DFT results

crystal & space group & theory & formation enthalpy [eV atom⁻¹] & experiment \\
\hline
tetragonal Ba$_{24}$FO$_{31}$TcZr$_{3}$ & P4mm & r2SCAN & -2.89 & - \\
orthorhombic Ba$_{3}$CCsF$_{4}$N$_{5}$ & P2$_{1}$2$_{1}$2 & r²SCAN+rVV10 & -2.11 & - \\
tetragonal GaGe$_{3}$Sb$_{3}$TeTi$_{4}$ & P$\bar{4}$m2 & r2SCAN & -0.47 & - \\
orthorhombic CaO$_{6}$Sc$_{4}$ & Cmcm & r2SCAN & -3.48 & - \\
Zr10N12Te3 & P-3m1 & r2SCAN & -1.58 & - \\
trigonal C$_{9}$CsSc$_{18}$ & P$\bar{3}$1m & PBEsol & -0.40 & - \\
Mn4Se3Br2 & P-3m1 & r²SCAN+rVV10 & -1.01 & - \\
monoclinic AlCu$_{3}$O$_{6}$SnZn & C2 & r2SCAN & -1.60 & - \\
Ti2Ru3Ga2 & I4/mmm & SCAN & -0.73 & - \\
tetragonal BiPt$_{2}$Sm$_{5}$ & I4/mcm & r2SCAN & -1.00 & - \\
SiO2 & C2/m & BEEF-vdW & -2.76 & SiO2 (cristobalite): formation enthalpy = -909.5 kJ/mol (298 K, marked uncertain) \\
LBO (lithium triborate) & - & r2SCAN & -2.59 & formation enthalpy = -1113.7 kcal/mol for Li2B6O10 (polycrystal, 298 K, solution calorimetry) \\
monoclinic Nb$_{15}$O$_{37}$ & C2 & r2SCAN & -2.88 & - \\
orthorhombic Mg$_{39}$O$_{40}$Pb & Fmmm & r2SCAN & -2.91 & - \\
monoclinic C$_{24}$Ca$_{11}$Th & Pm & r²SCANh & -0.13 & - \\
trigonal Be$_{4}$Ho$_{3}$ScSi$_{4}$ & P$\bar{3}$m1 & r2SCAN & -0.68 & - \\
SrCa3Hf4O12 & Pm & r2SCAN & -3.65 & - \\
orthorhombic In$_{2}$O$_{8}$PV & Amm2 & r2SCAN & -2.25 & - \\
triclinic InMg$_{13}$Se$_{7}$Te$_{7}$ & P1 & HSEsol & -1.12 & - \\
TmPt4In & F-43m & r2SCAN & -0.87 & - \\
tetragonal AgBeCuSiTe$_{4}$ & I$\bar{4}$ & HSE06+D3 & -0.19 & - \\
BaSr4Zn2HfN6 & P4/nmm & PBEsol & -0.85 & - \\
orthorhombic CdGeLi$_{2}$O$_{4}$ & Pmn2$_{1}$ & r2SCAN & -1.94 & - \\
monoclinic La$_{5}$Mo$_{2}$O$_{12}$ & C2 & r²SCAN+U & -3.28 & - \\